Calculated properties

[PBEsol] Sr2CsAsI2 [P-6m2]: mass density = 4.459 g/cc, ⟨dNN⟩ = 3.346 Å, a-axis lattice constant = 4.540 Å, unit-cell parameter c = 13.29 Å, mean Cs-site bond distance (CN = 6) = 3.709 Å
[PET-MAD-S 1.6 (machine-learned potential)] GaYSc3N5 [R3m]: frequency of the lowest Γ-point optical mode (negative values denote imaginary frequencies) = 84.69 cm⁻¹
[PBE] Sn2PbSrO6 [I-42m]: electron band mass = 0.42 m_0
[PBE] double perovskite strontium magnesium tungstate [I4/m], (001) in-plane biaxial strain of -3.6%, no out-of-plane cell relaxation: frequency of the lowest Γ-point optical mode (negative values denote imaginary frequencies) = 94.52 cm⁻¹, mean clamped-ion dielectric constant = 4.405, static refractive index n(0) averaged over directions = 2.099, ne − no = 0.022